[PBE] Pb2MoWO8 (I-4): mean electron effective mass = 1.17 electron masses
[PBEsol] BaCl2 (P-62m), (10-10) surface, thickness t = 20.7 Å: ionization potential = 6.8 eV